Simulation summary

Calculations on Ge2 Hf3 (space group P4/mbm) with r2SCAN yield an E_form of -0.8 eV/atom.
With r2SCAN+rVV10, we obtain for Ag2 Hg1 S1 Sn1 Te3 (space group Cm) an E_form of -0.2 eV/atom.